Computed values

Crystal & Space group & Case & Theory & Volume per atom [Å^3/atom] \\
\hline
PbGeTe$_6$ & P4/mmm, No. 123 & +1.6% isotropic strain within the (110) plane & r²SCAN & 32 \\